First-principles data

[HSE06] O vacancy near an interface of the HfO2/SiO2/Si(001) stack, within the amorphous HfO2 layer, at a distance of 2.7 Å from its first boundary with SiO2 (interface 2), site with 3 nearest-neighbor Hf (remark: one site in one model; a lower structure may be missing; this method missed its lab check; includes rebonding): vertical (Franck–Condon) transition level from charge state +2 to +1, above EV of Si = 2.02 eV, Franck-Condon shift in the final state of the +2 → +1 charge transition = 1.33 eV, ΔQ (+2/+1) = 10.1 amu^½ Å